Compound, Case, Theory, Remark, "Median lowest-site insertion energy E_ins (5 cells, free-gas reference, negative = bound) [eV]"
densified form of amorphous SiO₂, one CO2 molecule, r2SCAN on r2SCAN+rVV10 geometries, not checked against measurements; the glass is a bond-switching model, 0.17